Simulation summary

- SnInCuTeSe₃ (space group P1): r2SCAN meta-GGA electron effective mass m* 0.10 m_0
- TiAg₂Cu₂Te₄ (space group C2): optB88-vdW electron effective mass m* 1.23 m_0
- ordered WSe₁.₅Te₀.₅ (space group P2/m), 2D slab, 1 layer: DFT-LDA (remark: doubtful) electron effective mass m* 0.52 m_0
- CdGa4P4Se (space group Cm): GAM electron effective mass m* 0.14 m_0
- Pb₅CdS₆ (space group C2/m): r2SCAN meta-GGA (remark: doubtful) electron effective mass m* 0.22 m_0
- MoCu₂Se₄ (space group P4̄2m): rev-vdW-DF2 electron effective mass m* 0.96 m_0
- AuAgN₂O₆ (space group P2): DFT-LDA electron effective mass m* 0.78 m_0
- Sn₂MgCaP₄O₁₆ (space group C2/m): GGA-PBEsol electron effective mass m* 0.59 m_0